Within r²SCAN, MnBe2Si (space group R3m) is found to have a density ρ of 3.90 g cm⁻³, an E_hull (compound itself excluded from the hull) of 219 meV atom⁻¹, a cohesive energy of 3.90 eV per atom and a N(EF) of 0.35 per eV per atom.
Ag3NiO6 (space group P2/m) was studied in r²SCAN, where its density ρ equals 7.10 g cm⁻³, its E_hull (compound itself excluded from the hull) equals 162 meV atom⁻¹, its cohesive energy equals 3.26 eV per atom and its N(EF) equals 0.31 per eV per atom.
Y15TiO16(O2)8 (space group Cm) was studied in r²SCAN, where its density ρ equals 5.16 g cm⁻³, its E_hull (compound itself excluded from the hull) equals 80 meV atom⁻¹ and its cohesive energy equals 6.45 eV per atom.
La₃O₇W (space group P2₁/m) was studied in r2SCAN+U, where its density ρ equals 7.24 g cm⁻³ and its E_hull (compound itself excluded from the hull) equals 10 meV atom⁻¹.
In experiments on AgGaP2Se6 (β, trigonal), the density is 5.05 g/cm³ (calculated from lattice parameters, X-ray density). AgGaP₂Se₆ (space group Pbca) was studied in r2SCAN+rVV10, where its density ρ equals 4.62 g cm⁻³, its E_hull (compound itself excluded from the hull) equals -15 meV atom⁻¹ and its cohesive energy equals 3.23 eV per atom.
Experimentally, CGaMo2 (P63/mmc) has a density of 8.79 g/cm³ (theoretical density from lattice parameters). Within GGA-PBEsol, MAX-phase CGaMo₂ is found to have a density ρ of 8.73 g cm⁻³, an E_hull (compound itself excluded from the hull) of 17 meV atom⁻¹ and a N(EF) of 0.56 per eV per atom.
Within r²SCAN, AsHfOs (space group F-43m) is found to have a density ρ of 12.96 g cm⁻³, an E_hull (compound itself excluded from the hull) of 400 meV atom⁻¹, a cohesive energy of 6.15 eV per atom and a N(EF) of 0.95 per eV per atom.
Within r²SCAN, Bi₂Pb₅S₈ (space group P-3m1) is found to have a density ρ of 7.06 g cm⁻³, an E_hull (compound itself excluded from the hull) of 15 meV atom⁻¹ and a cohesive energy of 3.39 eV per atom.
Sr7YCu8O16 (space group I4/mmm) was studied in r2SCAN+U, where its density ρ equals 5.84 g cm⁻³, its E_hull (compound itself excluded from the hull) equals 21 meV atom⁻¹ and its N(EF) equals 0.10 per eV per atom.
Ag8Hg16In7NbSe32 (space group P1) was studied in r2SCAN+rVV10, where its density ρ equals 6.93 g cm⁻³, its E_hull (compound itself excluded from the hull) equals 59 meV atom⁻¹, its cohesive energy equals 2.66 eV per atom and its N(EF) equals 0.07 per eV per atom.
Within r²SCAN, AsBO₃Sr₃ (space group P6₃/mmc) is found to have a density ρ of 4.20 g cm⁻³, an E_hull (compound itself excluded from the hull) of -52 meV atom⁻¹ and a cohesive energy of 5.46 eV per atom.
GeYZr (space group I4/mmm) was studied in r²SCAN, where its density ρ equals 6.09 g cm⁻³, its E_hull (compound itself excluded from the hull) equals 27 meV atom⁻¹, its cohesive energy equals 5.35 eV per atom and its N(EF) equals 0.87 per eV per atom.
Fe₃Mn₅ (space group Cmmm) was studied in r²SCAN, where its density ρ equals 7.25 g cm⁻³, its E_hull (compound itself excluded from the hull) equals 71 meV atom⁻¹, its cohesive energy equals 3.70 eV per atom and its N(EF) equals 0.54 per eV per atom.
ordered Sb₂TeSe₀.₅S₁.₅ (space group Pmc2₁) was studied in r2SCAN+rVV10, where its density ρ equals 5.53 g cm⁻³, its E_hull (compound itself excluded from the hull) equals 41 meV atom⁻¹ and its cohesive energy equals 3.03 eV per atom.
O₃₂Sr₂₃TiZr₄ (space group Cmmm) was studied in r²SCAN, where its density ρ equals 4.75 g cm⁻³, its E_hull (compound itself excluded from the hull) equals 58 meV atom⁻¹ and its cohesive energy equals 5.78 eV per atom.
Bi₈In₃Nb₄O₂₈W (space group P1) was studied in r²SCAN, where its density ρ equals 7.97 g cm⁻³, its E_hull (compound itself excluded from the hull) equals 87 meV atom⁻¹ and its cohesive energy equals 5.09 eV per atom.
Within r2SCAN+rVV10, hafnium molybdate (HfMo₂O₈) (space group P-31c) is found to have a density ρ of 4.96 g cm⁻³, an E_hull (compound itself excluded from the hull) of 22 meV atom⁻¹ and a cohesive energy of 6.33 eV per atom.
Experiment gives GeS2 (orthorhombic, Fdd2) a density of 2.94 g/cm³ (single crystal). Experiment gives GeS2 (phase not stated) a cohesive energy of 3.63 eV per atom (heats of formation). germanium disulfide (GeS₂) (space group I-42d) was studied in r²SCAN, where its density ρ equals 3.13 g cm⁻³, its E_hull (compound itself excluded from the hull) equals 7 meV atom⁻¹ and its cohesive energy equals 3.66 eV per atom.
Ca2CuIn3 (space group Cm) was studied in r²SCAN, where its density ρ equals 5.47 g cm⁻³, its E_hull (compound itself excluded from the hull) equals 39 meV atom⁻¹, its cohesive energy equals 3.00 eV per atom and its N(EF) equals 0.42 per eV per atom.
tetragonal CoLa₂O₄ (space group I4/mmm) was studied in r2SCAN+U, where its density ρ equals 6.94 g cm⁻³ and its E_hull (compound itself excluded from the hull) equals 26 meV atom⁻¹.
Within r²SCAN, Al₃Cu₂La (space group P6/mmm) is found to have a density ρ of 5.45 g cm⁻³, an E_hull (compound itself excluded from the hull) of -13 meV atom⁻¹, a cohesive energy of 4.23 eV per atom and a N(EF) of 0.30 per eV per atom.
Within r²SCAN, Ga₄O₇Rb₂ (space group P-31m) is found to have a density ρ of 5.82 g cm⁻³, an E_hull (compound itself excluded from the hull) of 30 meV atom⁻¹ and a cohesive energy of 4.54 eV per atom.
AgCuZrTe3 (space group C2/m) was studied in r2SCAN+rVV10, where its density ρ equals 6.73 g cm⁻³, its E_hull (compound itself excluded from the hull) equals -6 meV atom⁻¹ and its cohesive energy equals 4.05 eV per atom.
Within HSE, CaMn₃O₁₂Sr₃Ti (space group Pma2) is found to have a density ρ of 5.38 g cm⁻³ and an E_hull (compound itself excluded from the hull) of 42 meV atom⁻¹.
When ZnTiO3 (R-3) is measured, the density is 5.12 g/cm³ (298 K). LN-type zinc metatitanate was studied in r²SCAN, where its density ρ equals 5.22 g cm⁻³, its E_hull (compound itself excluded from the hull) equals 35 meV atom⁻¹ and its cohesive energy equals 5.56 eV per atom.
Within r²SCAN, AsInPd₄ (space group Pnma) is found to have a density ρ of 10.48 g cm⁻³, an E_hull (compound itself excluded from the hull) of 48 meV atom⁻¹, a cohesive energy of 4.09 eV per atom and a N(EF) of 0.19 per eV per atom.
Measurements on FeSbSe (P21/c) find a density of 7.65 g/cm³ (arsenopyrite type, 298 K, X-ray density). Within r2SCAN+rVV10, FeSbSe (space group P2₁/c) is found to have a density ρ of 7.99 g cm⁻³, an E_hull (compound itself excluded from the hull) of 81 meV atom⁻¹ and a cohesive energy of 3.65 eV per atom.
Within r2SCAN+rVV10, ScHf3S6 (space group C2/m) is found to have a density ρ of 6.50 g cm⁻³, an E_hull (compound itself excluded from the hull) of 15 meV atom⁻¹, a cohesive energy of 6.16 eV per atom and a N(EF) of 0.46 per eV per atom.
Within r²SCAN, P₂SrZr (space group R-3m) is found to have a density ρ of 4.33 g cm⁻³, an E_hull (compound itself excluded from the hull) of -28 meV atom⁻¹, a cohesive energy of 5.00 eV per atom and a N(EF) of 0.10 per eV per atom.
K3DyAs2S8 (space group C2/c) was studied in r2SCAN+rVV10, where its density ρ equals 3.06 g cm⁻³ and its E_hull (compound itself excluded from the hull) equals -2 meV atom⁻¹.
Within r2SCANh, Be₇Cd₈Ge₁₆P₃₂Sn (space group C2) (treated as non-magnetic) is found to have a density ρ of 4.16 g cm⁻³.
NdCo3Ni3Ge4 (space group P-6m2) (no spin) was studied in r²SCAN, where its density ρ equals 8.80 g cm⁻³ and its N(EF) equals 0.61 per eV per atom.